Relaxed structures from a DFT study of Mn on Ga's site at the perfect screw dislocation in GaAs (F-43m)

They can include metastable forms and reference structures, such as a clean host or a free molecule. Learned potentials proposed many of the starting structures, and made any amorphous part.

The defect in the dipole's cell (As288Ga287Mn, charge +2, net moment 4 μB), relaxed in r2SCAN:
576
Lattice="21.2493 -19.6576 2.0034 20.655 19.6576 -2.0062 0 0 16.0337" pbc="T T T"
Ga 30.108 10.236 -0.984
As 27.774 9.476 -0.775
Ga 13.836 6.888 -0.674
As 13.841 9.342 -0.744
As 25.467 6.182 -0.575
Ga 16.154 10.177 -0.598
Ga 23.123 10.258 -0.58
As 16.152 12.633 -0.561
Ga 25.429 13.557 -0.606
As 18.509 6.123 -0.508
Ga 20.818 6.962 -0.494
As 20.809 9.419 -0.537
As 23.114 12.717 -0.516
Ga 18.46 13.473 -0.478
Ga 18.536 3.669 -0.359
As 18.437 15.928 -0.327
Ga 20.736 16.782 -0.303
Ga 16.422 0.38 -0.041
Ga 40.726 0.4 0.023
As 20.663 19.232 -0.033
Ga 5.789 0.484 0.107
Ga 30.025 0.688 0.192
As 25.717 -3.642 0.405
Ga 14.117 -2.953 0.386
As 5.688 2.924 0.385
Ga 35.989 3.612 0.415
Ga 28.042 -2.809 0.513
As 33.685 2.74 0.569
Ga 8.003 3.699 0.622
As 11.849 -3.88 0.692
As 8.008 6.165 0.737
As 30.402 -6.939 0.849
Ga 11.81 -6.295 0.77
Ga 31.296 6.959 0.892
As 10.334 9.403 0.988
As 31.293 9.416 0.972
As 9.458 -6.967 1.111
Ga 10.328 6.942 1.068
Ga 32.707 -6.131 1.208
Ga 28.938 3.864 1.236
As 28.939 6.28 1.188
Ga 12.665 10.175 1.212
As 32.681 -3.643 1.312
As 12.723 2.785 1.332
Ga 26.615 10.279 1.278
As 15.015 6.089 1.374
Ga 24.301 6.996 1.438
As 17.322 9.377 1.422
As 24.295 9.454 1.409
As 26.615 12.742 1.352
Ga 14.978 13.451 1.429
Ga 7.041 -2.766 1.519
Ga 15.026 3.632 1.523
As 21.989 6.155 1.518
Ga 17.328 6.92 1.474
Ga 19.634 10.214 1.468
As 19.624 12.671 1.52
Ga 21.933 13.512 1.512
As 4.74 -3.639 1.577
Ga 35.02 -2.921 1.586
As 26.665 2.908 1.577
As 10.709 -0.567 1.661
As 19.708 2.85 1.681
Ga 22.01 3.698 1.665
As 21.899 15.967 1.674
As 34.872 -0.478 1.913
Ga 12.941 0.37 1.921
As 17.498 -0.452 2.028
As 24.347 -0.394 1.998
Ga 2.283 0.438 1.998
Ga 19.791 0.402 1.976
Ga 26.622 0.438 1.969
Ga 37.202 0.373 2.006
As 6.958 -0.33 2.091
As 20.008 -16.807 2.292
Ga 22.31 -15.953 2.306
As 22.196 -3.689 2.296
Ga 17.566 -2.905 2.282
Ga 24.498 -2.84 2.341
As 22.286 -13.498 2.449
As 19.922 -6.986 2.449
As 15.266 -3.749 2.407
As 37.166 2.815 2.381
Ga 4.534 3.732 2.406
Ga 17.628 -12.743 2.491
Ga 24.597 -12.661 2.522
As 17.621 -10.283 2.546
Ga 19.933 -9.445 2.498
Ga 15.278 -6.205 2.543
Ga 22.231 -6.146 2.456
As 15.314 -13.581 2.585
As 24.595 -10.201 2.555
As 26.914 -6.9 2.618
Ga 10.609 -2.913 2.612
Ga 26.909 -9.358 2.688
As 29.272 -3.614 2.651
As 9.174 3.015 2.724
Ga 32.511 3.629 2.697
Ga 12.968 -9.474 2.756
As 12.967 -7.024 2.772
Ga 29.245 -6.088 2.8
As 32.485 6.097 2.819
Mn 29.91 0.561 2.954
Ga 30.113 10.247 3.029
Ga 9.074 0.611 3.067
As 30.163 2.98 3.117
As 11.52 6.109 3.139
As 33.917 -7.031 3.2
Ga 8.288 -6.1 3.18
Ga 11.521 3.642 3.234
Ga 13.838 6.916 3.337
Ga 27.782 7.008 3.257
As 13.83 9.377 3.266
As 27.783 9.464 3.256
As 8.311 -3.628 3.357
Ga 31.576 -2.858 3.397
As 25.466 6.188 3.437
Ga 16.149 10.188 3.409
Ga 23.119 10.25 3.429
As 16.143 12.644 3.446
Ga 25.425 13.548 3.396
As 18.501 6.111 3.5
Ga 20.812 6.954 3.513
As 20.805 9.412 3.47
As 23.112 12.708 3.49
Ga 18.453 13.481 3.531
As 36.216 -3.752 3.569
Ga 3.543 -2.834 3.639
As 16.214 2.81 3.586
Ga 25.487 3.732 3.566
Ga 38.516 -2.906 3.693
As 23.183 2.887 3.687
Ga 18.524 3.654 3.651
As 18.425 15.938 3.683
Ga 20.725 16.789 3.71
As 38.454 -0.454 3.945
As 3.387 -0.394 3.987
As 20.953 -0.424 4.004
As 27.849 -0.388 3.982
Ga 16.258 0.37 3.973
Ga 23.229 0.436 3.98
Ga 40.745 0.4 3.995
As 20.638 19.239 3.99
As 13.931 -0.481 4.072
Ga 33.879 0.35 4.076
Ga 5.654 0.441 4.07
As 23.481 -16.771 4.288
Ga 18.822 -16.002 4.324
As 18.733 -3.726 4.3
Ga 21.033 -2.876 4.274
Ga 18.758 -6.182 4.449
As 25.664 -3.669 4.409
Ga 14.073 -2.927 4.393
As 31.635 -0.523 4.416
As 5.709 2.909 4.395
Ga 35.983 3.632 4.448
As 18.801 -13.545 4.476
As 25.762 -13.472 4.533
Ga 21.111 -12.702 4.461
As 21.101 -10.245 4.505
Ga 23.414 -9.409 4.543
As 16.451 -7.02 4.533
As 23.4 -6.952 4.485
Ga 27.956 -2.811 4.489
Ga 14.15 -12.761 4.635
Ga 16.457 -9.476 4.567
Ga 25.712 -6.122 4.58
As 33.682 2.779 4.623
Ga 28.075 -12.652 4.704
As 14.146 -10.309 4.71
As 28.076 -10.2 4.713
As 11.74 -3.662 4.679
Ga 7.996 3.835 4.682
Ga 11.757 -6.147 4.772
As 7.987 6.257 4.761
Ga 30.402 -9.423 4.944
As 30.412 -6.969 4.862
Ga 31.287 6.924 4.886
As 10.338 9.412 4.999
As 31.286 9.388 4.973
As 9.449 -6.946 5.129
Ga 10.332 6.955 5.075
Ga 32.764 -6.302 5.203
As 28.971 6.117 5.195
As 32.809 -3.888 5.288
Ga 28.978 3.63 5.274
Ga 12.666 10.178 5.255
Ga 26.603 10.287 5.283
As 12.717 2.735 5.371
As 15.009 6.072 5.379
Ga 24.294 6.99 5.449
As 17.32 9.373 5.425
As 24.29 9.449 5.418
As 26.598 12.74 5.364
Ga 7.06 -2.809 5.494
Ga 15.023 3.607 5.54
As 21.983 6.155 5.526
Ga 17.323 6.913 5.481
Ga 19.634 10.213 5.474
As 19.628 12.672 5.523
Ga 14.982 13.441 5.452
Ga 21.939 13.516 5.517
As 4.746 -3.655 5.577
Ga 35.076 -2.957 5.597
As 26.646 2.899 5.576
Ga 9.039 0.558 5.673
As 19.706 2.849 5.687
Ga 22.009 3.7 5.67
As 21.912 15.975 5.675
As 35.15 -0.508 5.94
Ga 26.678 0.455 5.911
As 17.493 -0.461 5.976
As 6.831 -0.388 6.021
As 24.39 -0.394 6.017
Ga 2.276 0.438 6.043
Ga 19.773 0.399 5.956
Ga 37.386 0.377 6.017
Ga 12.846 0.329 6.137
As 20.007 -16.809 6.295
Ga 22.308 -15.961 6.308
As 22.197 -3.688 6.316
Ga 17.555 -2.911 6.277
As 15.256 -3.761 6.388
Ga 24.499 -2.839 6.362
As 37.197 2.811 6.383
Ga 4.53 3.73 6.389
As 22.287 -13.505 6.455
Ga 17.629 -12.736 6.504
Ga 24.597 -12.665 6.531
Ga 19.934 -9.442 6.511
As 19.922 -6.984 6.464
Ga 15.272 -6.217 6.538
Ga 22.232 -6.146 6.47
As 15.317 -13.569 6.608
As 17.622 -10.278 6.561
As 24.588 -10.21 6.562
As 26.897 -6.935 6.62
As 29.219 -3.668 6.611
Ga 12.958 -9.487 6.73
Ga 26.906 -9.391 6.692
As 12.955 -7.031 6.719
As 9.168 2.871 6.656
Ga 29.218 -6.123 6.797
Ga 10.607 -3.014 6.825
Ga 32.441 3.632 6.756
As 32.461 6.098 6.837
As 31.676 -0.635 6.956
Ga 30.107 10.227 7.031
As 10.692 -0.589 7.084
As 11.505 6.101 7.142
Ga 8.267 -6.107 7.201
Ga 31.567 -3.056 7.185
Ga 11.476 3.64 7.209
Ga 27.781 6.994 7.214
As 27.779 9.448 7.236
As 33.915 -7.029 7.271
As 30.13 2.846 7.29
Ga 13.836 6.887 7.344
As 13.841 9.34 7.274
As 8.268 -3.65 7.397
As 25.468 6.174 7.438
Ga 16.154 10.174 7.419
Ga 23.121 10.258 7.437
Ga 25.428 13.559 7.41
As 18.508 6.122 7.509
Ga 20.817 6.962 7.523
As 20.808 9.419 7.48
As 16.153 12.629 7.457
As 23.113 12.718 7.501
Ga 18.461 13.472 7.539
As 36.22 -3.764 7.608
Ga 3.559 -2.825 7.639
As 16.238 2.815 7.603
Ga 25.488 3.718 7.591
Ga 38.516 -2.911 7.716
As 23.177 2.884 7.693
Ga 18.536 3.669 7.659
As 18.441 15.927 7.691
Ga 20.738 16.782 7.714
Ga 33.825 0.318 7.869
As 38.459 -0.462 8.018
As 3.486 -0.38 7.999
As 20.916 -0.422 8.007
As 27.78 -0.399 7.987
Ga 16.423 0.379 7.978
Ga 23.205 0.433 7.97
Ga 40.736 0.401 8.037
As 20.666 19.233 7.985
As 14.183 -0.504 8.06
Ga 5.789 0.484 8.124
As 23.474 -16.767 8.3
Ga 18.837 -15.99 8.333
As 18.715 -3.721 8.307
Ga 21.015 -2.874 8.281
Ga 29.999 0.542 8.302
As 25.696 -3.66 8.418
Ga 14.117 -2.955 8.403
As 5.688 2.924 8.402
Ga 35.981 3.606 8.44
As 18.81 -13.537 8.484
As 25.765 -13.471 8.544
Ga 21.118 -12.698 8.466
As 21.108 -10.242 8.513
As 16.436 -7.016 8.543
As 23.409 -6.948 8.495
Ga 18.746 -6.18 8.457
Ga 28.012 -2.819 8.511
Ga 14.131 -12.75 8.648
Ga 16.444 -9.475 8.578
Ga 23.42 -9.405 8.553
Ga 25.723 -6.115 8.585
As 33.676 2.73 8.603
Ga 8.003 3.698 8.639
Ga 28.072 -12.632 8.749
As 14.123 -10.287 8.719
As 28.077 -10.183 8.74
As 11.848 -3.883 8.709
Ga 11.808 -6.299 8.787
As 8.009 6.164 8.755
As 30.405 -6.952 8.867
Ga 31.291 6.953 8.904
Ga 30.41 -9.415 8.957
As 10.335 9.4 9.008
As 31.291 9.411 8.987
As 9.457 -6.974 9.127
Ga 10.328 6.94 9.086
Ga 32.718 -6.166 9.226
As 28.944 6.245 9.205
Ga 12.666 10.169 9.235
As 32.708 -3.688 9.321
Ga 28.957 3.822 9.264
Ga 26.616 10.274 9.283
As 12.723 2.785 9.35
As 15.014 6.09 9.392
As 17.322 9.376 9.44
As 24.296 9.451 9.423
As 26.615 12.738 9.363
Ga 14.982 13.444 9.448
Ga 7.04 -2.766 9.536
Ga 15.026 3.632 9.541
As 21.99 6.155 9.534
Ga 17.328 6.92 9.491
Ga 24.303 6.993 9.452
Ga 19.634 10.214 9.485
As 19.623 12.671 9.538
Ga 21.932 13.512 9.529
As 4.739 -3.637 9.594
Ga 35.038 -2.935 9.603
As 26.668 2.901 9.587
As 10.709 -0.567 9.678
As 19.71 2.85 9.699
Ga 22.013 3.698 9.681
As 21.899 15.967 9.693
As 34.911 -0.489 9.925
Ga 12.941 0.37 9.938
Ga 26.615 0.434 9.94
As 24.344 -0.396 10.015
Ga 2.286 0.439 10.015
Ga 19.789 0.402 10.004
Ga 37.23 0.371 10.02
As 17.497 -0.452 10.051
As 6.957 -0.33 10.109
As 20.01 -16.806 10.308
Ga 22.311 -15.952 10.322
As 22.195 -3.69 10.315
Ga 17.565 -2.906 10.302
As 15.265 -3.751 10.425
Ga 24.497 -2.839 10.357
As 37.174 2.813 10.397
Ga 4.535 3.733 10.423
As 22.286 -13.497 10.466
Ga 17.625 -12.745 10.509
Ga 24.597 -12.66 10.539
Ga 19.932 -9.446 10.516
As 19.921 -6.987 10.467
Ga 22.23 -6.146 10.474
As 15.311 -13.586 10.604
As 17.619 -10.285 10.564
As 24.594 -10.201 10.572
As 26.912 -6.903 10.632
Ga 15.276 -6.206 10.561
As 29.269 -3.628 10.643
Ga 10.609 -2.913 10.628
Ga 26.907 -9.359 10.705
As 9.174 3.015 10.741
Ga 32.485 3.639 10.734
Ga 12.965 -9.477 10.773
As 12.966 -7.027 10.789
Ga 29.243 -6.098 10.813
As 32.48 6.104 10.837
Ga 30.042 0.598 10.898
Ga 30.113 10.251 11.042
Ga 9.074 0.61 11.084
As 33.92 -7.038 11.228
Ga 8.287 -6.101 11.194
As 30.134 3.007 11.224
As 11.521 6.109 11.157
Ga 11.521 3.642 11.252
Ga 27.78 7.02 11.257
As 13.83 9.377 11.289
As 27.782 9.472 11.263
As 8.311 -3.629 11.372
Ga 31.573 -2.92 11.372
Ga 13.838 6.916 11.356
Ga 16.15 10.187 11.428
Ga 23.12 10.249 11.444
Ga 25.426 13.547 11.408
As 18.501 6.112 11.517
As 25.469 6.187 11.451
Ga 20.813 6.955 11.529
As 20.806 9.412 11.486
As 16.143 12.644 11.467
As 23.112 12.707 11.505
Ga 18.453 13.481 11.55
As 36.222 -3.759 11.59
As 16.215 2.81 11.604
Ga 25.491 3.731 11.573
Ga 38.521 -2.909 11.711
Ga 3.543 -2.833 11.655
As 23.188 2.888 11.704
Ga 18.525 3.655 11.668
As 18.424 15.937 11.704
Ga 20.724 16.789 11.729
As 27.931 -0.33 11.917
As 38.463 -0.456 11.966
As 3.387 -0.393 12.005
As 20.968 -0.421 12.028
Ga 16.257 0.371 11.993
Ga 23.25 0.439 12.005
Ga 40.751 0.401 12.015
As 20.637 19.239 12.012
As 13.931 -0.481 12.09
Ga 5.653 0.442 12.087
Ga 33.916 0.368 12.065
As 23.483 -16.769 12.304
Ga 18.828 -15.999 12.341
As 18.738 -3.723 12.319
Ga 21.039 -2.873 12.294
As 31.685 -0.573 12.289
As 25.697 -3.635 12.42
Ga 14.073 -2.926 12.41
As 5.709 2.91 12.412
As 18.804 -13.541 12.493
As 25.763 -13.47 12.549
Ga 21.115 -12.697 12.477
As 21.107 -10.238 12.522
As 23.414 -6.937 12.501
Ga 18.761 -6.18 12.466
Ga 28 -2.767 12.483
Ga 35.992 3.636 12.462
Ga 16.457 -9.475 12.584
Ga 23.421 -9.398 12.56
As 16.453 -7.019 12.55
Ga 25.729 -6.096 12.593
As 33.689 2.787 12.636
Ga 14.148 -12.761 12.652
Ga 28.076 -12.65 12.722
As 14.146 -10.309 12.727
As 28.077 -10.197 12.73
As 11.74 -3.66 12.695
Ga 7.996 3.837 12.699
Ga 11.757 -6.145 12.788
As 7.987 6.258 12.778
As 30.412 -6.963 12.879
Ga 31.289 6.948 12.903
Ga 30.403 -9.419 12.961
As 10.338 9.416 13.017
As 31.289 9.407 12.989
As 9.449 -6.943 13.144
Ga 10.332 6.958 13.092
Ga 32.763 -6.291 13.225
As 28.96 6.188 13.22
As 32.8 -3.874 13.308
Ga 28.953 3.732 13.292
Ga 12.663 10.187 13.275
Ga 26.602 10.293 13.294
As 12.717 2.735 13.388
As 15.01 6.072 13.396
As 17.322 9.373 13.444
As 24.291 9.449 13.434
As 26.598 12.744 13.378
Ga 7.06 -2.809 13.509
As 21.985 6.156 13.541
Ga 17.324 6.914 13.499
Ga 24.296 6.99 13.463
Ga 19.635 10.213 13.491
As 19.629 12.672 13.541
Ga 14.977 13.447 13.47
Ga 21.94 13.516 13.533
As 4.746 -3.655 13.592
Ga 35.073 -2.956 13.609
As 26.652 2.928 13.597
Ga 15.023 3.608 13.557
Ga 9.038 0.558 13.69
As 19.708 2.851 13.703
Ga 22.011 3.702 13.684
As 21.912 15.974 13.692
Ga 26.774 0.49 13.908
As 17.497 -0.459 13.993
As 35.143 -0.507 13.952
As 6.83 -0.388 14.038
As 24.461 -0.375 14.026
Ga 19.779 0.4 13.973
Ga 37.383 0.375 14.032
Ga 2.275 0.439 14.062
Ga 12.844 0.33 14.153
As 20.012 -16.808 14.311
Ga 22.311 -15.959 14.325
As 22.218 -3.675 14.332
Ga 17.558 -2.909 14.294
As 15.259 -3.758 14.405
Ga 24.525 -2.823 14.377
As 37.203 2.811 14.396
Ga 4.531 3.731 14.406
As 22.29 -13.502 14.472
Ga 17.634 -12.732 14.52
Ga 24.6 -12.66 14.548
Ga 19.939 -9.436 14.527
As 19.931 -6.976 14.481
Ga 22.243 -6.135 14.486
As 15.321 -13.565 14.623
As 17.627 -10.273 14.577
As 24.592 -10.203 14.579
As 26.903 -6.921 14.635
Ga 15.275 -6.213 14.555
As 29.225 -3.643 14.623
Ga 12.963 -9.478 14.745
Ga 26.909 -9.381 14.707
As 12.958 -7.023 14.735
As 9.168 2.871 14.672
Ga 29.222 -6.103 14.811
Ga 10.607 -3.013 14.841
Ga 32.461 3.666 14.763
As 32.469 6.124 14.85
As 31.646 -0.564 14.887
As 10.691 -0.588 15.101
Ga 8.267 -6.106 15.216
Ga 31.559 -2.991 15.191
Ga 11.476 3.641 15.226
As 11.505 6.103 15.158
Ga 27.769 7.032 15.238
As 33.909 -7.017 15.294
As 30.126 2.96 15.277
As 8.269 -3.649 15.413
As 36.209 -3.758 15.627
As 16.238 2.816 15.619
Ga 25.484 3.725 15.613
Ga 38.507 -2.909 15.735
Ga 3.56 -2.827 15.656
As 23.177 2.889 15.708
Ga 33.798 0.327 15.868
As 38.446 -0.461 16.04
As 3.486 -0.382 16.017
As 20.937 -0.417 16.016
Ga 23.234 0.438 15.975
As 14.182 -0.503 16.075
As 27.824 -0.372 16.051
As 23.475 -16.767 16.317
Ga 18.842 -15.988 16.349
As 18.722 -3.716 16.322
Ga 21.024 -2.869 16.294
As 18.813 -13.535 16.5
Ga 21.121 -12.694 16.483
As 21.112 -10.237 16.53
As 23.418 -6.939 16.512
Ga 18.752 -6.175 16.473
As 25.765 -13.469 16.561
Ga 16.45 -9.468 16.593
Ga 23.425 -9.398 16.57
As 16.441 -7.01 16.559
Ga 25.733 -6.102 16.604
Ga 14.141 -12.737 16.663
As 14.129 -10.276 16.735
Ga 28.072 -12.628 16.765
As 28.078 -10.178 16.755
Ga 30.409 -9.405 16.973
